First-principles data

## W/N co-substituted TiO2 (α-PbO2 type, 16 f.u., 1 W replacing Ti and 2 N replacing O), most stable of the configurations tested, unstressed
HSE06 on r2SCAN+rVV10 geometries results
remark: the same calculation in r2SCAN+rVV10 missed its lab check; these methods wrongly put other TiO2 phases below rutile; the α-PbO2-type cell's phonons weren't tested
total energy with respect to the rutile phase: 1.0 meV per formula unit

## anatase cell of 16 TiO2 units with 2 Sc and 1 W occupying Ti positions, most stable of the configurations tested, unstressed
HSE06 on r2SCAN+rVV10 geometries results
remark: the same calculation in r2SCAN+rVV10 missed its lab check; the rutile cell can't hold a distortion that may lower it; these methods wrongly put other TiO2 phases below rutile
total energy with respect to the rutile phase: -83.0 meV per formula unit

## brookite (TiO2)_16 containing 1 substitutional Ce at Ti positions, unstressed
DFT (PBEsol) results
remark: the same calculation in r2SCAN+rVV10 missed its lab check; the rutile cell can't hold a distortion that may lower it; these methods wrongly put other TiO2 phases below rutile; the brookite cell's phonons weren't tested
total energy with respect to the rutile phase: -51.6 meV per formula unit

## TiO2 (α-PbO2 prototype, 16 f.u.) with 1 Bi-for-Ti and 1 Ta-for-Ti substitutions, most stable of the configurations tested, unstressed
DFT (PBEsol) results
remark: the same calculation in r2SCAN+rVV10 missed its lab check; the rutile cell can't hold a distortion that may lower it; these methods wrongly put other TiO2 phases below rutile; the α-PbO2-type cell's phonons weren't tested
total energy with respect to the rutile phase: -40.3 meV per formula unit

## anatase cell of 12 TiO2 units with 4 Zn and 8 Sb occupying Ti positions, most stable of the configurations tested, unstressed
r2SCAN+rVV10 results
remark: this method missed its lab check; these methods wrongly put other TiO2 phases below rutile
total energy with respect to the rutile phase: 392.7 meV per formula unit

## TiO2 (α-PbO2 prototype, 16 f.u.) with 1 Be-for-Ti and 1 W-for-Ti substitutions, most stable of the configurations tested, unstressed
HSE06 on r2SCAN+rVV10 geometries results
remark: the same calculation in r2SCAN+rVV10 missed its lab check; the rutile cell is partly reconstructed; the rutile cell can't hold a distortion that may lower it; the α-PbO2-type cell is partly reconstructed; these methods wrongly put other TiO2 phases below rutile; the α-PbO2-type cell's phonons weren't tested
total energy with respect to the rutile phase: 13.9 meV per formula unit